Calculated properties

According to SevenNet-0 (machine-learned potential), MgCuO₂ (Cmme, #67) (under uniaxial strain of +3% in the [010] direction) has a strain energy per atom of 4.136 meV atom⁻¹ and a uniaxial normal stress (compression negative) of 4.279 GPa.
According to PBEsol, Mg<sub>6</sub>NiPtPd<sub>4</sub> (I4/mmm) (remark: without LO-TO splitting) has a maximum zone-center phonon frequency (no LO-TO splitting) of 329 cm⁻¹.